Calculated properties

- O absorbed interstitially just under the Al-terminated Al₃Ti(110) surface, energetically most favourable site 2.15–5 Å into the slab, at 1.4 O atoms per square nanometre: RPBE on rescaled rev-vdW-DF2 geometries (remark: the same calculation in rev-vdW-DF2 missed its lab check on pure metals) absorption energy E_abs (O from gaseous H₂O minus H₂, negative values exothermic) 0.24 eV, E_rel with respect to O_ads 1.78 eV